When BiMg$_{2}$O$_{6}$P (Cmcm, No. 63) is calculated with r²SCAN, the crystallographic density D$_{x}$ is 5.19 g/cc, the signed distance to the hull of all other phases (positive above) is -5 meV atom⁻¹ and the E$_{coh}$ per atom is 5.11 eV/atom.
When Al$_{2}$TaHf$_{3}$C$_{2}$(0001) surface (P3m1, No. 156) is calculated with r²SCAN, the E$_{surf}$ is 2.1 J m-2.
We ran Boltzmann equation in the hybrid HSE06 on CdCu$_{2}$SiSe$_{3}$S (Cm, No. 8) (temperature: 300) and found that its average lattice thermal conductivity at 300 K from the Boltzmann transport equation (HSE06) is 3.26 W/m·K, its lattice contribution to the thermal conductivity at 300 K, minimized over direction (Boltzmann equation, HSE06 hybrid functional) is 2.96 W/m·K, its max-to-min anisotropy ratio of the phonon thermal conductivity at 300 K from HSE06 BTE calculations is 1.16, its avg. phonon linewidth/frequency (300 K, BTE, HSE06) is 3.52 % and its coherence (tunnelling) conductivity normalised to total κ$_{L}$ at 300 K (HSE06 + BTE) is 3.27 %.
When Ti3V2O9 (C2/c) is calculated with r2SCAN+U, the enthalpy of formation is -3.0 eV/atom.
When Hf$_{4}$Ca$_{3}$SrO$_{12}$ (Pm, No. 6) is calculated with r2SCANh, the calculated minimum direct band gap is 5.87 eV, the crystallographic density D$_{x}$ is 7.17 g/cc and the signed distance to the hull of all other phases (positive above) is 8 meV atom⁻¹.
When Hg$_{5}$Te$_{4}$Se (R3m, No. 160) is calculated with HSE, the calculated electronic band gap is 0.0 eV.
We ran r2SCAN+U on Cu$_{3}$As$_{2}$O$_{8}$ (P$\bar{1}$, No. 2) and found that its calculated electronic band gap is 2.2 eV.
When Co$_{3}$Y (R$\bar{3}$m, No. 166) is calculated with r²SCAN, the enthalpy of formation is -0.1 eV/atom.
When La$_{2}$Sr$_{2}$O$_{5}$ (Cmcm, No. 63) is calculated with HSE, the net magnetization is 0.0 μB per atom.
When scheelite-type MoSrO$_{4}$ is calculated with the Bethe-Salpeter equation for an X-ray absorption spectrum (on r2SCAN's bands), the BSE absorption cross-section at the first O K-edge peak is 2.49 Mb.
We ran Boltzmann equation in r2SCAN+U on MgRh2Ge2O8 (Imm2) and found that its relative contribution of phonon coherences to the lattice thermal conductivity at 300 K (BTE, r2SCAN+U) is 0.75 %, its lattice thermal conductivity anisotropy κ$_{max}$/κ$_{min}$ at 300 K (r2SCAN+U, BTE) is 1.12, its minimum over directions of the lattice thermal conductivity κ$_{l}$ at 300 K from Boltzmann transport using r2SCAN with a Hubbard U correction is 29.15 W/m·K, its mean fractional linewidth ⟨Γ/ω⟩ at T = 300 K from the r2SCAN+U phonon Boltzmann equation is 0.82 %, its r2SCAN+U BTE lattice thermal conductivity κ$_{lat}$ at 300 K, averaged over x, y and z is 30.97 W/m·K and its average lattice thermal conductivity at 300 K for a grain size of 20 nm (r2SCAN+U) is 4.94 W/m·K.
We ran r²SCAN on Tb$_{2}$EuS$_{4}$ (I$\bar{4}$2d, No. 122) and found that its crystallographic density D$_{x}$ is 6.57 g/cc and its signed distance to the hull of all other phases (positive above) is 34 meV atom⁻¹.
We ran HSE on layered hexagonal MoMgN$_{2}$ (temperature: 300) and found that its highest principal lattice thermal conductivity at 300 K from the Peierls–Boltzmann equation with the HSE06 hybrid functional is 73.56 W/m·K, its average lattice thermal conductivity without isotope scattering at 300 K from the Boltzmann transport equation using HSE06 is 73.08 W/m·K, its four-phonon scattering rate normalized to the total rate for heat-carrying phonons at 300 K (BTE at the HSE06 level) is 1.7 %, its phonon mean free path at which the normalized cumulative κ$_{L}$ reaches 0.5 (BTE with HSE06, T = 300 K) is 90.4 nm, its 300 K lattice thermal conductivity (LTC) along a from the Peierls–Boltzmann equation using HSE06 is 73.56 W/m·K and its κ$_{ph}$,b (300 K, HSE06 BTE) is 73.56 W/m·K.
When SrBaO$_{2}$ (R$\bar{3}$m, No. 166) is calculated with r2SCANh (remark: without LO-TO splitting), the highest phonon wavenumber at q = 0 (without LO–TO splitting) is 417 cm^-1.
We ran AMSET without the carriers' screening of phonons (r2SCAN's bands fitted to HSE06's, with spin-orbit coupling) on BeZn$_{3}$Te$_{4}$ (P$\bar{4}$3m, No. 215) and found that its AMSET-calculated hole mobility μ$_{h}$ at 900 K is 26 cm2/V·s, its AMSET power factor S²σ at optimal hole doping at 900 K is 19.6 μW/(cm K²), its Seebeck coefficient calculated with AMSET at 900 K and a hole concentration of 10¹⁹ cm⁻³ is 420 μV/K, its p-type zT_max at 900 K for an assumed κ$_{lat}$ is 0.98, its AMSET hole mobility along the second-best axis at 900 K is 26 cm2/V·s and its polar optical phonon scattering rate of holes in the pure crystal at 900 K is 117.3 per ps.
When Cd$_{2}$MgTe$_{3}$(101) surface (Cc, No. 9) is calculated with r²SCAN, the E$_{surf}$ is 0.3 J m-2.